Calculated properties

Crystal, Symmetry, Method, Eg^dir − Eg (DD-r2SCANH) [eV]
Ag2BeSiSe4, I-4, DD-r²SCANH with spin-orbit coupling, 0.01